Simulation summary

We ran RPBE+D3 on γ-silicon nitride (remark: doubtful: it includes the strain energy of another functional's geometry) and found that its energy relative to the P63/m structure is 97.66 meV/atom.
When Ge3N4 in I-43d is calculated with DFT-PBE, the energy relative to the P63/m structure is 61.46 meV/atom.